Q: What does PET-MAD-S 1.6 (machine-learned potential) give for SnPtGe in F-43m, No. 216 (remark: without LO-TO splitting)?
A: The top optical phonon is 151 cm⁻¹.

Q: What does DFT (PBEsol) give for the (001) PtSbSe surface in P213, No. 198 (9.5 Å thick film)?
A: The density of states within about 0.2 eV of the Fermi level is 0.355 states/eV per atom.

Task: estimate the r2SCAN meta-GGA result for TiPdGe in P-62m, No. 189.
Answer: density of states within about 0.4 eV of the Fermi level 0.578 states/eV per atom

Task: estimate the DFT-LDA result for Ba4Ir2CuAu in Pm, No. 6.
Answer: theoretical band gap 0.00 eV

Q: What does HSE06 hybrid DFT give for MoNi8 in I4/mmm, No. 139?
A: The theoretical band gap is 0.00 eV.

Task: estimate the r2SCAN meta-GGA result for the (101) ordered Zr2Ge0.5Si0.5 surface in P4/mcc, No. 124 (8.3 Å thick film).
Answer: surface energy 2.03 J/m²

Q: What does r2SCAN meta-GGA give for NaAg3ZrSe2S2 in Cmm2, No. 35?
A: The transverse speed of sound in a polycrystal is 1.599 km/s and the elastic Debye temperature is 179.2 K.

Task: estimate the r2SCAN meta-GGA result for cubic BaNbO3.
Answer: density of states within about 0.4 eV of the Fermi level 0.251 states/eV per atom

Q: What does MACE-MPA-0+D3(BJ) (machine-learned potential) give for K2PbSn2Se4 in C2/m, No. 12?
A: The volume is 30.1 Å³ per atom.

Task: estimate the HSEsol result for nickel substituting for platinum (9-fold site) in HfPtAl in P-62c, No. 190 (substitution level 1/12).
Answer: density of states within about 0.4 eV of the Fermi level 0.283 states/eV per atom

Task: estimate the DFT (PBEsol) result for the (101) CoSn2 surface in I4/mcm, No. 140 (4.1 Å thick film).
Answer: mean distance to the nearest neighbour 2.602 Å, distance between the film's outermost nuclei 2.780 Å and shortest distance between two atoms 2.600 Å

Task: estimate the HSE06 hybrid DFT result for bromine substituting for selenium (3-fold site) in AgSe3I in Pmna, No. 53 (substitution level 1/24).
Answer: lattice constant a 14.97 Å, lattice constant b 5.193 Å, lattice constant c 8.312 Å, mean distance from the doped site to its 3 nearest neighbours 2.892 Å and change in volume per atom 2.622 %

Task: estimate the rev-vdW-DF2 result for the (111) Sc3Sn surface in Pm-3m, No. 221 (7.7 Å thick film) (remark: doubtful: it includes the strain energy of another functional's geometry).
Answer: surface energy 1.22 J/m²

Task: estimate the HSE06 hybrid DFT result for MnNiS4 in Imma, No. 74 (remark: not the ground state).
Answer: energy of formation -0.39 eV per atom

Q: What does DFT (PBEsol) give for a (001)-oriented film of ZrTiSi (thickness t ≈ 7 Å (ordered-cell indices), V substitution at the outermost Zr sites)?
A: The net moment is 0.08 μB per atom.

Task: estimate the HSE06 hybrid DFT result for Y substituting for Ba in Ba2Au3SnSb4 in C222 (1 in 6).
Answer: density of states within about 0.4 eV of the Fermi level 0.228 states/eV per atom